Computed values

optB86b-vdW run on Sn₃HfSe₆S₂, two-dimensional (2D) nanosheet finished: E_vac − E_CBM = 5.9 eV